Simulation summary

| Formula | Symmetry | Theory | Result |
|---|---|---|---|
| ordered Mg₀.₂₅Hg₀.₅Cd₀.₂₅S | #121 | r2SCAN+rVV10 | effective hole mass parallel to the ab plane 0.83 m₀; effective mass of holes in the c direction 1.0 m₀ |
| ordered Ge₀.₅Si₀.₅ | #187 | DFT (r2SCAN) | effective hole mass parallel to the ab plane 0.31 m₀; effective mass of holes in the c direction 0.53 m₀ |
| SrSbO₂Te | #63 | DFT (r2SCAN) | hole eff. mass (a direction) 0.20 m₀; effective mass of holes in the c direction 0.21 m₀; m_h* (∥ b) 6.8 m₀ |
| SnPuCsSe₃ | #11 | r2SCAN+rVV10 | m_h* (∥ b) 0.40 m₀; valence-band hole effective mass at an angle of 11° to a 16 m₀; m_h* (11° from c*) 46 m₀ |
| Ba₄GeAs₄ | #137 | r2SCAN+rVV10 | effective hole mass parallel to the ab plane 0.64 m₀; effective mass of holes in the c direction 2.8 m₀ |
| FeCu₂GeTe₄ | #121 | r2SCAN+rVV10 | effective hole mass parallel to the ab plane 0.64 m₀; effective mass of holes in the c direction 0.53 m₀ |
| PbCs₂Br₃Cl | #71 | r2SCAN+rVV10 | m_h* (∥ b) 0.19 m₀; hole eff. mass (a direction) 0.28 m₀ |
| ordered Sr₀.₇₅Ca₀.₂₅CuO₂ | #47 | DFT (r2SCAN) | m_h* (∥ b) 0.32 m₀; effective mass of holes in the c direction 0.33 m₀ |
| PaCo₂CsO₆ | #63 | r2SCAN+U | effective mass of holes in the c direction 0.81 m₀; m_h* (∥ b) 16 m₀; hole eff. mass (a direction) 20 m₀ |
| Bi₂MgSrNa₂ | #26 | r2SCAN+rVV10 | effective mass of holes in the c direction 0.17 m₀; m_h* (∥ b) 0.88 m₀; hole eff. mass (a direction) 1.1 m₀ |
| BaV2F7 | P21/c | r2SCAN+U | valence-band hole effective mass at an angle of 5° to a 9.0 m₀; m_h* (∥ b) 27 m₀; m_h* (5° from c*) 31 m₀ |
| BiB3S6 | P1 | DFT (r2SCAN) | valence-band hole effective mass at an angle of 24° to a 0.92 m₀; m_h* at 14° from [101̄] 1.4 m₀; hole effective mass at 11° from the normal to the ac plane 2.0 m₀ |